Calculated properties

Within r2SCAN+rVV10, a substitutional arsenic impurity at the silicon site (AsSi) in palladium monosilicide (space group P2<sub>1</sub>3, no. 198) (site fraction 1/16) (remark: doubtful: it includes the strain energy of another functional's geometry) is found to have a substitution energy of 0.3 eV. Bi substituting for S (next to 3 Nb) in NbSnS2Se2 (space group P3m1) (1 in 8) was studied in PET-MAD-S 1.6 (machine-learned potential) (remark: doubtful: it includes the strain energy of another functional's geometry), where its substitution energy equals 2.4 eV. Within PBEsol, a substitutional bismuth impurity at the zinc site (BiZn) in ordered Zn<sub>0.5</sub>Cd<sub>0.5</sub>Te (space group P-4m2, no. 115) (site fraction 1/8) (remark: doubtful: it includes the strain energy of another functional's geometry) is found to have a substitution energy of 1.8 eV. Within LDA, a substitutional silver impurity at the magnesium site (AgMg) (next to 1 S and 3 Se) in Mg<sub>2</sub>Cd<sub>4</sub>S<sub>5</sub>Se (space group P3m1, no. 156) (site fraction 1/6) (remark: doubtful: it includes the strain energy of another functional's geometry) is found to have a substitution energy of 3.7 eV.